Zr3TaC2 [C2/m] was studied in OFR2 (remark: doubtful: the cells may differ in a second way, such as a distortion that only some of them made, so their differences needn't come from the stated change), where its ΔE relative to the P-3m1 configuration equals -16.15 meV per atom.

Within r2SCAN, CaCePd2As2 [Pmma] (remark: doubtful: it includes the strain energy of another functional's geometry) is found to have a ΔE relative to the P-3m1 configuration of -1.481 meV per atom.

ordered Al0.5Ga0.5N [R-3m] was studied in AM05 (remark: doubtful: it includes the strain energy of another functional's geometry), where its ΔE relative to the P-3m1 configuration equals 7.096 meV per atom.

ordered RuSi0.5Ge0.5 [Fm-3m] was studied in r2SCAN+rVV10 (remark: doubtful: it includes the strain energy of another functional's geometry), where its ΔE relative to the P-3m1 configuration equals 13.76 meV per atom.

Within HSE06, ordered AgIn0.5Ga0.5O2 [P312] (remark: doubtful: it includes the strain energy of another functional's geometry) is found to have a ΔE relative to the P-3m1 configuration of -27.60 meV per atom.